{"formula": "α-cristobalite SiO₂(101) with 4.9 Q³ silanols/nm²", "case": "surface Si atom (bonded to 3 O, and to F of the adsorbate; 1.8 Å below the adsorbate-free surface's top heavy atom) beside reacted GeF4 (split into F3GeHO (with OH from the slab, with no bond to the surface) and F (on Si)), coverage 0.61 per nm²", "xc": "r²SCAN+rVV10", "remark": "other products may be lower", "shortest bond length Si-O [Å]": 1.60, "longest bond length Si-O [Å]": 1.61, "bond length Si-F (to the adsorbate) [Å]": 1.59}